Simulation summary

r2SCAN meta-GGA run on intermetallic Ti2Co7 [Fmmm, no. 69] (remark: doubtful) finished: cell volume per atom = 12.0 Å³/atom